Computed values

| Compound | Symmetry | System | lab value | Method | Remark | Result |
|---|---|---|---|---|---|---|
| Ni<sub>7</sub>Ti<sub>6</sub> | R-3m | - | - | r2SCAN+rVV10 | - | heat of formation -0.37 eV atom⁻¹ |
| ZnCoSb | F-43m | tin replacing antimony (Sn<sub>Sb</sub>), 1 in every 8 substituted | - | PBEsol+DMFT | - | long-time d-shell moment in the paramagnet (maximum over sites) 0.202 Bohr magnetons; max. instantaneous d moment 1.332 Bohr magnetons |
| Lu2O3 | R-3c | (0001) surface, 9.8 Å film | Lu2O3 (Ia-3): electron affinity 2 eV | HISS | - | E<sub>vac</sub> − E<sub>CBM</sub> 0.92 eV |
| Ir<sub>5</sub>Nb<sub>2</sub>Ta<sub>2</sub> | Immm | - | - | MACE-MPA-0 (machine-learned potential) | - | isotropic aggregate V<sub>S</sub> 2.474 km/s; θ<sub>D</sub> from the mean sound velocity 328.4 K |
| CuY<sub>2</sub>As<sub>2</sub> | - | (11-20)-oriented film, thickness t ≈ 8 Å (ordered-cell indices), Ag substitution at the outermost Cu sites | - | PBEsol | - | mean nearest-neighbour distance 2.637 Å; separation of the outermost nuclei along the surface normal 6.939 Å; shortest interatomic distance between a substituted site and the remainder of the film 2.561 Å |
| SnHfSr<sub>2</sub>O<sub>6</sub> | I4/m | (100)-oriented surface, 5.7 Å thick | - | PBEsol | - | surface energy σ 1.14 J/m2 |
| VO<sub>2</sub> | P-1 | (010)-oriented surface, 5.0 Å thick | - | r2SCAN | - | VBM depth below vacuum 5.24 eV |
| CsHSe | R3m | neutral selenium-site vacancy (V<sub>Se</sub>), 36-atom host supercell, chemical potentials taken from the elemental phases | - | LDA | doubtful: it includes the strain energy of another functional's geometry | E<sub>form</sub> 2.30 eV |
| Ba3ScNb2O9 | P-3m1 | - | - | PBEsol | - | density of states N(E) averaged over approximately E<sub>F</sub> ± 0.4 eV 0.204 states/eV per atom |
| Sr2Pd2Al | Fdd2 | (100) surface, 5.1 Å film | - | PBEsol | - | work function φ 2.89 eV |
| ordered Hf<sub>0.5</sub>Zr<sub>0.5</sub>As<sub>0.5</sub>P<sub>0.5</sub> | P6<sub>3</sub>mc | - | - | r2SCAN+SOC | - | density of states N(E) averaged over approximately E<sub>F</sub> ± 0.4 eV 0.263 states/eV per atom |
| Ga<sub>2</sub>ZnGeO<sub>6</sub> | P-3m1 | neutral antisite gallium on the zinc sublattice (Ga<sub>Zn</sub>), 40-atom host supercell, chemical potentials taken from the elemental phases | - | vdW-DF-cx | doubtful: it includes the strain energy of another functional's geometry | E<sub>form</sub> -0.90 eV |
| Pt<sub>11</sub>PdHf<sub>2</sub>Sc<sub>2</sub> | I4/mmm | - | - | r2SCAN | - | crystallographic density D<sub>x</sub> 17.61 g/cm³; mean nearest-neighbour distance 2.811 Å; lattice parameter a 5.649 Å; unit-cell parameter c 15.95 Å; mean interatomic distance between platinum and its 12 nearest neighbouring atoms 2.822 Å; mean interatomic distance between palladium and its 12 nearest neighbouring atoms 2.829 Å |
| 3R β-CuCNS | R3m | titanium replacing copper (Ti<sub>Cu</sub>), 1 in every 16 substituted | - | r2SCAN | - | lattice parameter a 3.792 Å; unit-cell parameter c 16.48 Å; ⟨d<sub>NN</sub>⟩ at the dopant site 2.034 Å; volume change per atom 0.889 % |
| CoLa<sub>4</sub>Te<sub>2</sub> | I4/mmm | (100)-oriented surface, 12.1 Å thick | - | vdW-DF3-opt1 | doubtful: it includes the strain energy of another functional's geometry | surface energy σ 0.71 J/m2 |
| In<sub>3</sub>Zr<sub>5</sub> | Fmmm | (110)-oriented surface, 5.1 Å thick | - | PBEsol | - | work function φ 4.21 eV |
| Al2O3 | C2/c | (010) surface, 8.6 Å film | bulk Al2O3 (α, R-3c): band gap 8.7 eV (single crystal) | HSE06 | - | theoretical bandgap 5.23 eV |
| SnNi<sub>2</sub>Zr<sub>2</sub> | P4<sub>2</sub>/mnm | (100)-oriented surface, 7.0 Å thick | - | PBEsol | - | surface energy σ 2.06 J/m2 |
| Ta<sub>3</sub>B<sub>4</sub> | Immm | molybdenum replacing tantalum (Mo<sub>Ta</sub>) (12-fold site), 1 in every 15 substituted | - | r2SCAN+D3(BJ) | - | density of states N(E) averaged over approximately E<sub>F</sub> ± 0.4 eV 0.269 states/eV per atom |
| Ga7AlSe6S2 | P3m1 | Bi substituting for S (next to 3 Ga), 1 in 6 | - | rVV10 | - | substitution energy E<sub>sub</sub> 2.27 eV |
| BaMgAu2Zn2 | P-3m1 | (10-10) surface, 7.8 Å film | - | optB88-vdW | doubtful: it includes the strain energy of another functional's geometry | surface energy σ 1.17 J/m2 |
| Co7Ni2 | P-31m | - | - | PBEsol | - | density of states N(E) averaged over approximately E<sub>F</sub> ± 0.2 eV 1.019 states/eV per atom; spin polarisation in the vicinity of the Fermi level -69.71 %; Voigt–Reuss–Hill shear modulus 117.5 GPa; polycrystalline Young's modulus (Hill) 302.9 GPa; single-crystal elastic constant C11 433.1 GPa; single-crystal elastic constant C12 161.7 GPa |
| PbZrO<sub>4</sub> | I4<sub>1</sub>/a | (110)-oriented surface, 7.4 Å thick | - | MACE-MPA-0 (machine-learned potential) | - | surface energy σ 0.86 J/m2 |
| Zr<sub>5</sub>C<sub>2</sub>N<sub>3</sub> | I4/mmm | neutral carbon-site vacancy (V<sub>C</sub>), 50-site supercell | - | BEEF-vdW | - | density of states N(E) averaged over approximately E<sub>F</sub> ± 0.4 eV 0.272 states/eV per atom |